Calculated properties

Compound & Symmetry & System & Functional & Lattice strain Δd/d0 of the (0001) planes [%] \\
\hline
YScN2 & P3m1 & -1% biaxial strain in the (0001) plane & DFT-PBEsol & 0.488 \\
hexagonal niobium diboride & - & (0001) in-plane biaxial strain of +1.2% & DFT-PBEsol & -0.941 \\
trigonal Sn2HfS6 & P-3m1 & (0001) in-plane biaxial strain of -3% & r2SCAN+D3(BJ) & 1.732 \\
rhombohedral In3Al2As2Sb3 & R3m & (0001) in-plane biaxial strain of +1% & DFT-PBE & -0.540 \\